{"formula": "CaLaY2Sb4", "sg": "P2/m", "xc": "r2SCAN+rVV10", "states at the Fermi level [per eV per atom]": 0.40}
{"formula": "LiIrTeO6", "sg": "P-31c", "xc": "r²SCAN", "states at the Fermi level [per eV per atom]": 0.19}
{"formula": "Ru2CuZn", "sg": "P4mm", "xc": "r²SCAN", "states at the Fermi level [per eV per atom]": 0.47}
{"formula": "AgMgNiCl6", "sg": "C2/c", "xc": "r2SCAN+U", "states at the Fermi level [per eV per atom]": 0.080}